[DFT (r2SCAN)] SrTiPd2 (P4/mmm): nearest neighbours (Ti–Pd) = 2.70 Å, nearest neighbours (Sr–Sr) = 3.29 Å
[DFT (r2SCAN)] LaIr3Al2 (P6/mmm): nearest neighbours (Ir–Al) = 2.51 Å, nearest neighbours (La–Al) = 3.25 Å
[DFT (r2SCAN)] SrMgHgF6 (P-31c, No. 163): nearest neighbours (Mg–F) = 1.99 Å, nearest neighbours (Hg–F) = 2.30 Å, nearest neighbours (Sr–F) = 2.44 Å
[DFT (r2SCAN)] AmB4O7 (Pmn21, No. 31): nearest neighbours (B–O) = 1.42 Å, nearest neighbours (Am–O) = 2.56 Å
[r2SCAN+rVV10] Tl9CmTe6 (I4/m, No. 87): nearest neighbours (Cm–Te) = 3.13 Å, nearest neighbours (Tl–Te) = 3.20 Å
[DFT (r2SCAN)] Zr (P63/mmc, No. 194): nearest neighbours (Zr–Zr) = 3.18 Å
[DFT (r2SCAN)] ScMg2Rh (P4mm, No. 99): nearest neighbours (Sc–Rh) = 2.70 Å, nearest neighbours (Mg–Rh) = 2.75 Å, nearest neighbours (Mg–Mg) = 3.13 Å
[r2SCAN+rVV10] C12H11N3O5 (P21, No. 4): nearest neighbours (C–C) = 1.37 Å